Simulation summary

Task: estimate the HSE06 (relaxed in HSE06) result for an interstitial O2 molecule in amorphous In-Ga-Zn oxide (In:Ga:Zn = 2:1:3) (remark: a learned potential made the glass; not checked against measurements, and a related check on crystals missed).
Answer: s.d. of the 0/-2 charge transition level (CTL) among sites beside voids 0.26 eV, s.d. of the 0/-1 charge transition level (CTL) among sites beside voids 0.32 eV and s.d. of the -1/-2 charge transition level (CTL) among sites beside voids 0.37 eV

Q: What does r²SCAN give for an interstitial O2 molecule in a-InGaZnO of composition In:Ga:Zn = 1:1:4 (remark: a learned potential made the glass; not checked against measurements, and a related check on crystals missed)?
A: The s.d. of the 0/-2 charge transition level (CTL) among sites beside voids is 0.13 eV, the s.d. of the 0/-1 charge transition level (CTL) among sites beside voids is 0.14 eV and the s.d. of the -1/-2 charge transition level (CTL) among sites beside voids is 0.19 eV.

Task: estimate the DD-PBE0 result for an interstitial O2 molecule in a-InGaZnO of composition In:Ga:Zn = 1:3:6 (remark: a learned potential made the glass; not checked against measurements, and a related check on crystals missed).
Answer: s.d. of the 0/-2 charge transition level (CTL) among sites beside voids 0.30 eV, s.d. of the 0/-1 charge transition level (CTL) among sites beside voids 0.33 eV and s.d. of the -1/-2 charge transition level (CTL) among sites beside voids 0.39 eV

Q: What does DD-PBE0 give for an interstitial O2 molecule in amorphous In-Zn oxide (In:Zn = 1:1) (remark: a learned potential made the glass; not checked against measurements, and a related check on crystals missed; the sites that gave a value needn't be typical)?
A: The s.d. of the 0/-1 charge transition level (CTL) among sites beside voids is 0.35 eV.

Q: What does HSE06 (relaxed in HSE06) give for interstitial O2 in amorphous In-Zn-O (In:Zn = 1:5) (remark: a learned potential made the glass; not checked against measurements, and a related check on crystals missed)?
A: The s.d. of the -1/-2 charge transition level (CTL) among sites beside voids is 0.47 eV.

Q: What does HSE give for interstitial molecular O2 in low-density amorphous InGaZnO4 (ρ = 5.24 g/cm³) (remark: a learned potential made the glass; not checked against measurements, and a related check on crystals missed)?
A: The s.d. of the 0/-2 charge transition level (CTL) among sites beside voids is 0.19 eV, the s.d. of the 0/-1 charge transition level (CTL) among sites beside voids is 0.29 eV and the s.d. of the -1/-2 charge transition level (CTL) among sites beside voids is 0.30 eV.

Q: What does DD-PBE0 give for an interstitial O2 molecule in amorphous In-Ga-Zn oxide (In:Ga:Zn = 1:1:2) (remark: a learned potential made the glass; not checked against measurements, and a related check on crystals missed)?
A: The s.d. of the 0/-2 charge transition level (CTL) among sites beside voids is 0.25 eV, the s.d. of the 0/-1 charge transition level (CTL) among sites beside voids is 0.23 eV and the s.d. of the -1/-2 charge transition level (CTL) among sites beside voids is 0.41 eV.

Q: What does DD-PBE0 give for an interstitial O2 molecule in amorphous In-Ga-Zn oxide (In:Ga:Zn = 4:2:3) (remark: a learned potential made the glass; not checked against measurements, and a related check on crystals missed)?
A: The s.d. of the -1/-2 charge transition level (CTL) among sites beside voids is 0.31 eV, the s.d. of the 0/-2 charge transition level (CTL) among sites beside voids is 0.27 eV and the s.d. of the 0/-1 charge transition level (CTL) among sites beside voids is 0.21 eV.

Task: estimate the DD-PBE0 result for an interstitial O2 molecule in amorphous In-Ga-Zn oxide (In:Ga:Zn = 1:2:1) (remark: a learned potential made the glass; not checked against measurements, and a related check on crystals missed).
Answer: s.d. of the 0/-2 charge transition level (CTL) among sites beside voids 0.19 eV, s.d. of the 0/-1 charge transition level (CTL) among sites beside voids 0.28 eV and s.d. of the -1/-2 charge transition level (CTL) among sites beside voids 0.24 eV

Q: What does DD-PBE0 give for an interstitial O2 molecule in a-InGaZnO of composition In:Ga:Zn = 3:1:1 (remark: a learned potential made the glass; not checked against measurements, and a related check on crystals missed)?
A: The s.d. of the 0/-2 charge transition level (CTL) among sites beside voids is 0.17 eV, the s.d. of the 0/-1 charge transition level (CTL) among sites beside voids is 0.28 eV and the s.d. of the -1/-2 charge transition level (CTL) among sites beside voids is 0.19 eV.